DFT results

With r²SCAN, we obtain for K substituting for Ba (next to 2 Ag and 10 Ga) in orthorhombic Ba$_{2}$AgGa$_{3}$ in Fmmm, orthorhombic (1 in every 8 substituted) a substitution energy of 1.39 eV.

With PET-MAD-S 1.6 (machine-learned potential), we obtain for a (010)-oriented monoclinic ordered GeSe$_{0.5}$Te$_{0.5}$ surface in Cm, monoclinic (film thickness 8.1 Å) a surface energy of 0.29 J/m2.

Calculations on a (11-20)-oriented slab of Sc$_{4}$Pt$_{2}$CuZn (roughly 9 Å in thickness, a {110} face of the cubic parent, outermost copper substituted with iron) with GGA-PBEsol yield a work function of 3.61 eV.

Calculations on a (110)-oriented tetragonal TaRuAu surface in I4mm, tetragonal (film thickness 4.7 Å) with HSEsol yield a computed band gap of 0.00 eV.

With r²SCAN, we obtain for a (100)-oriented orthorhombic CdHgSSe surface in Pmn2$_{1}$, orthorhombic (film thickness 8.5 Å) a computed smallest direct gap of 1.556 eV.

With MGGAC, we obtain for neutral interstitial H in monoclinic Ba$_{2}$CoSi$_{2}$O$_{7}$ in C2/c, monoclinic (cell size N$_{atoms}$ = 24) a net spin moment of the cell of 5.002 μB and a largest spin moment on one atom of 2.719 μB.

With r²SCAN, we obtain for Ir substituting for Ga in zinc-blende GaAs in F-43m (1 in 16) a lattice constant a of 5.663 Å, a mean distance from the doped site to its 4 nearest neighbours of 2.395 Å and a change in volume per atom of -0.185 %.

With GGA-PBEsol, we obtain for a (10-10)-oriented trigonal LaScNi$_{2}$Sn$_{2}$ surface in P-3m1, trigonal (film thickness 7.6 Å) a density of states within about 0.2 eV of the Fermi level of 0.977 states/eV per atom.